First-principles data

Crystal & Case & Method & Remark & Ionization energy [eV] \\
\hline
GeSb₂Se₄ & two-dimensional (2D) nanosheet & PBE & doubtful & 4.85 \\
CdCaCl4 & sheet & HSE06@PBE & - & 9.03 \\
ordered Mo₀.₂₅W₀.₇₅S₀.₅Se₁.₅ & two-dimensional (2D) nanosheet, +3% biaxial strain in its plane & PBE & doubtful & 5.14 \\
GeTaVS₆ & two-dimensional (2D) nanosheet, +3% uniaxial strain in its plane, at right angles to a shortest lattice vector & SCAN & - & 5.68 \\
bismuth bromide & two-dimensional (2D) nanosheet & SCAN & - & 7.62 \\
ordered W₀.₅Mo₀.₅Se₂ & two-dimensional (2D) nanosheet & PBE0@PBE & - & 5.78 \\
antimony phosphide & two-dimensional (2D) nanosheet, +3% biaxial strain in its plane & revPBE+SOC & doubtful & 4.31 \\
InScSe₂Te & two-dimensional (2D) nanosheet & PBE & doubtful & 5.74 \\
BiKCl₄ & two-dimensional (2D) nanosheet & LDA & - & 7.58 \\
SnPtSe4 & sheet, +1.2% biaxial strain in its plane & PBE & - & 5.59 \\
boron nitride & two-dimensional (2D) nanosheet, +0.75% biaxial strain in its plane & HSE06 & - & 6.65 \\
GaTe & sheet & r²SCAN & - & 5.51 \\
gallium selenide & two-dimensional (2D) nanosheet & PBEsol & - & 5.88 \\
GST124 & two-dimensional (2D) nanosheet & PBE & doubtful & 4.51 \\
germanium monosulfide & two-dimensional (2D) nanosheet & r²SCAN & - & 5.36 \\
ordered Hg₀.₅Zn₀.₅Cl₂ & two-dimensional (2D) nanosheet, +1.5% uniaxial strain in its plane, at right angles to a shortest lattice vector & HSE06@PBE & - & 8.48 \\
AlInCdSe₄ & two-dimensional (2D) nanosheet & PBE & - & 4.97 \\
ordered Ge₀.₅Sn₀.₅SSe & two-dimensional (2D) nanosheet, +2.4% biaxial strain in its plane & PBE & - & 6.08 \\
ordered W₀.₅Mo₀.₅Te₂ & two-dimensional (2D) nanosheet & HSE06@PBE & - & 4.87 \\
BiSbTe₃ & two-dimensional (2D) nanosheet, +4.5% biaxial strain in its plane & PBE & - & 5.44 \\
molybdenum trisulfide & two-dimensional (2D) nanosheet & PBEsol & - & 6.08 \\
SnGeBi4Te8 & sheet & HSE06 & - & 5.15 \\
BiMnSbTe₄ & two-dimensional (2D) nanosheet & PBE & - & 4.57 \\
GeSb₂S₂Te₂ & two-dimensional (2D) nanosheet & rSCAN & doubtful & 5.32 \\
BiAs₃Se₂Te₄ & two-dimensional (2D) nanosheet, on the lattice of BiSb3Se2Te4 & LDA & doubtful & 5.55 \\
ZrHf₂S₆ & two-dimensional (2D) nanosheet, +0.75% biaxial strain in its plane & PBE & - & 6.41 \\
ZrTe₂O₈ & two-dimensional (2D) nanosheet, on the lattice of ZrMo2O8 & PBEsol & - & 9.00 \\
magnesium scandium selenide & two-dimensional (2D) nanosheet & HSE06 & - & 6.03 \\
ordered Sb₂S₁.₅Se₀.₅Te & two-dimensional (2D) nanosheet, +1.2% uniaxial strain in its plane, at right angles to a shortest lattice vector & HSE06@PBE & doubtful & 5.36 \\
WSSe & two-dimensional (2D) nanosheet & r²SCAN+rVV10 & doubtful & 5.99 \\
ordered W₀.₅Mo₀.₅S₂ & two-dimensional (2D) nanosheet, +2% uniaxial strain along a shortest lattice vector & revPBE & - & 5.75 \\
BiAsN2F2 & sheet & HSE06+D3(BJ) & - & 6.69 \\